DFT results

According to r2SCAN meta-GGA, a (110) film of Cs2In2As2S (about 12 Å thick (on the ordered crystal's own axes), with Tl for the outermost Cs) has an electron affinity of 3.36 eV.

According to HSE06+D3, a sheet of HfZrS4 [C2/m] (1 layer) has an electron affinity of 5.02 eV.

At the BEEF-vdW level, a scheelite RbReO4(001) slab (9.7 Å thick) shows an electron affinity of 3.39 eV.

At the r2SCAN+D3(BJ) level, a Ga3Al2N2P3(100) slab [No. 119] (5.4 Å thick) shows an electron affinity of 4.69 eV.

At the r2SCAN meta-GGA level, the (110) surface of Cu2HgGeSe2Te2 [Fmm2] (11.9 Å film) shows an electron affinity of 4.76 eV.

According to r2SCAN meta-GGA, an In3GaAlSb5(100) slab [No. 44] (4.5 Å thick) has an electron affinity of 3.87 eV.

According to r2SCAN+D3(BJ), a two-dimensional structure of AlSe [No. 186] (layer count 1) has an electron affinity of 3.75 eV.

According to HSE06 hybrid DFT, a Ge(100) slab [No. 96] (slab thickness 11.9 Å, H-passivated) has an electron affinity of 3.58 eV.

According to HSE06 hybrid DFT, a two-dimensional structure of Sr2CaI6 has an electron affinity of 2.28 eV.

At the HSE06 hybrid DFT level, a KCO2H(100) slab [No. 63] (11.7 Å thick) shows an electron affinity of 1.65 eV.

At the r2SCAN meta-GGA level, an In2Al2BAs5(11-20) slab [No. 160] (4.0 Å thick) shows an electron affinity of 3.70 eV.

At the HSE06 hybrid DFT level, a ScAlN2(001) slab [No. 129] (8.4 Å thick) shows an electron affinity of 1.67 eV.

According to r2SCAN meta-GGA, a two-dimensional structure of SnPtS2Se2 (remark: doubtful) has an electron affinity of 4.61 eV.

At the HSE06 hybrid DFT level, the (11-20) surface of Cd3HgS2Te2 [P3m1] (4.4 Å film) shows an electron affinity of 3.24 eV.

According to r2SCAN meta-GGA, a ThCuAsO(100) slab [No. 129] (3.9 Å thick) has an electron affinity of 3.65 eV.

At the r2SCAN+D3(BJ) level, the (010) surface of ScO2 [C2/m] (8.4 Å film) shows an electron affinity of 1.57 eV.

According to HSE06 hybrid DFT, the (10-10) surface of AuRhO2 [P63/mmc] (10.6 Å film) has an electron affinity of 4.31 eV.

According to r2SCAN meta-GGA, a (11-20) film of KZnP (about 10 Å thick (on the ordered crystal's own axes)) has an electron affinity of 2.31 eV.

According to HSE12, a two-dimensional structure of Bi2Sb2S3Te3 has an electron affinity of 4.81 eV.

At the r2SCAN meta-GGA level, an YMoN3(110) slab [No. 11] (11.9 Å thick) shows an electron affinity of 3.98 eV.

At the r2SCAN meta-GGA level, an In2GaAl2Sb5(100) slab [No. 119] (6.7 Å thick) shows an electron affinity of 4.60 eV.

At the HISS level, an In3Ga2As3Sb2(100) slab [No. 44] (6.5 Å thick) shows an electron affinity of 4.46 eV.

According to HSE06 hybrid DFT, the (100) surface of AlHfNbO6 [P42nm] (4.7 Å film) has an electron affinity of 3.75 eV.

According to mBEEF, a two-dimensional structure of InBiS has an electron affinity of 3.60 eV.

According to GGA-PBEsol, the (110) surface of Sr5N2S2 [C2/m] (13.4 Å film) has an electron affinity of 2.43 eV.

At the DFT-LDA level, the (11-20) surface of Ga2NAs [R3m] (7.2 Å film) shows an electron affinity of 4.64 eV.

According to HSE06 hybrid DFT, a (010) slab of La2OS2 (thickness ≈ 8 Å, indices referred to the ordered cell, Se substituted for the outermost S) has an electron affinity of 2.76 eV.

At the GGA-PBEsol level, a CdZn4Se4Te(100) slab [No. 119] (6.2 Å thick) shows an electron affinity of 3.90 eV.

At the r2SCAN+D4 level, a ZnInNO(010) slab [No. 26] (11.6 Å thick) shows an electron affinity of 5.17 eV.

At the GGA-PBEsol level, a Zn4SSe3(010) slab [No. 8] (9.8 Å thick) shows an electron affinity of 3.81 eV.

At the revTPSS level, a LiBaBi(11-20) slab [No. 194] (12.4 Å thick) shows an electron affinity of 2.83 eV.

According to GGA-PBEsol, a lithium niobate-type MgTiO3(11-20) slab (7.6 Å thick) has an electron affinity of 3.90 eV.